r²SCAN predicts that the coincidence interface of Mo(110) with Ru(0001) (15:16 lattice match, 24.7° rotation, strains of 3% and 0.9% in Ru) (remark: an idealized interface) has a shortest Mo–Ru interatomic distance across the interface of 2.43 Å.